Computed values

## InGaZnO4 in a low-density amorphous state at 4.75 g/cm³, Ga atom (bonded to 4 O; 3.56 Å from the defect) at interstitial H (charge +1; as a hydroxyl; nearest metals Ga at 2.4 Å, In at 2.7 Å, Zn at 2.9 Å, In at 2.9 Å and Zn at 3.2 Å)
LAK on r2SCAN geometries results
remark: such values missed their lab check; a learned potential made the glass
C_Q(⁷¹Ga): 14.8 MHz